Q: What does r²SCAN, of the electrons alone, at long wavelengths give for Cs2LiScCl6 (space group Fm-3m)?
A: The Δn is 0.000 and the refractive index is 1.741.

Task: estimate the r²SCAN result for α-copper gallium oxide.
Answer: proportion of κL due to wave-like phonon tunnelling at 300 K (Boltzmann equation, r2SCAN) 0.0 %, lattice thermal conductivity anisotropy ratio κ_max/κ_min at 300 K (BTE, r2SCAN) 1.78, lowest principal lattice thermal conductivity at 300 K from the phonon Boltzmann equation with r2SCAN force constants 23.55 W/mK, mean ratio of phonon line width to phonon frequency at 300 K (DFT-BTE, r2SCAN) 1.6 %, κL along the highest-κ direction at 300 K (r2SCAN, BTE) 41.83 W/mK and phonon mean free path at 50% cumulative lattice thermal conductivity at 300 K (BTE, r2SCAN) 118.3 nm

Task: estimate the r²SCAN result for rhombohedral KIO3 (space group R3m).
Answer: maximum thickness-mode coupling k_t² for longitudinal bulk acoustic waves 52.9 %, d33,max 63.3 pC/N, e33,max 1.51 C m⁻², highest longitudinal piezoelectric g constant 418.9 mV m/N, hydrostatic piezoelectric charge coefficient 47.8 pC/N and largest shear component of the piezoelectric tensor dij 59.7 pC/N

Task: estimate the r²SCAN result for Li2PdIn (space group F-43m).
Answer: highest Γ-point phonon frequency without LO–TO splitting 376 cm-1, min. optical phonon freq. 137 cm-1 and RMS phonon frequency 242 cm-1

Task: estimate the r²SCAN+rVV10, averaged at 300 K result for KCuMnSe2 (space group I-4m2).
Answer: avg. mh* 1.06 m_e

Task: estimate the phonons alone in r²SCAN, at 300 K result for NaNiSb2 (space group P-3m1).
Answer: electron λ_mfp (300 K, r2SCAN) 12.6 nm

Q: What does r²SCAN give for lead bromide (space group Pnnm)?
A: The conduction-band effective mass is 0.47 m_e.

Q: What does r²SCAN give for lead bromide iodide (space group Pnma)?
A: The ε∞ is 6.45.

Q: What does a fit to the RPA's screening (on r²SCAN's bands) give for anti-CdCl2-type cesium oxide?
A: The inverse screening radius is 1.17 Å⁻¹.

Task: estimate the Boltzmann equation in PET-OMat, on a structure that the potential relaxed and DFT didn't result for lithium uranate (space group C2/m) (temperature: 300).
Answer: relative coherence contribution to the lattice thermal conductivity at 300 K (BTE, machine-learned potential) 3 %, Γ_4ph/Γ_total of heat-carrying modes (300 K, BTE, ML potential) 8 % and phonon mean free path at 50% cumulative lattice thermal conductivity at 300 K (BTE, machine-learning potential) 37.5 nm

Q: What does r²SCAN+rVV10 give for CsKAu2S2 (space group Amm2)?
A: The theoretical density is 5.87 g/cm3, the energy above the convex hull of competing phases is 20 meV/atom and the cohesion energy is 3.43 eV atom⁻¹.

Task: estimate the r²SCAN result for Ni3GaSnS2 (space group R-3m).
Answer: theoretical density 6.64 g/cm3, energy above the convex hull of competing phases 70 meV/atom, cohesion energy 4.11 eV atom⁻¹ and Fermi-level density of states 0.59 per eV per atom

Task: estimate the r²SCAN+rVV10 with independent particles and r²SCAN+rVV10's gap, where absorption reaches 1 per μm result for CsRb2Ag3As2 (space group R-3m).
Answer: photon energy at which the absorption coefficient reaches 1 μm⁻¹ 1.51 eV

Task: estimate the HSE result for Bi(CO3)(OH) (space group P2_12_12_1).
Answer: net magnetic moment μ 0.00 μB per atom

Task: estimate the PBEsol, harmonic result for RaAl2F8 (space group I-42m).
Answer: minimum PBEsol ω_opt at Γ (< 0 if imaginary) -9 cm-1, highest Γ-point phonon frequency without LO-TO splitting (PBEsol) 643 cm-1, lowest cell-doubling zone-boundary phonon frequency from PBEsol (imaginary frequencies given as negative) -36 cm-1, largest imaginary phonon frequency from PBEsol (shown as negative, 0 if none) -36 cm-1 and maximum phonon frequency (PBEsol) 744 cm-1

Task: estimate the HSE result for Zn(BH4)2 (space group I4122).
Answer: computed Eg (direct) 6.67 eV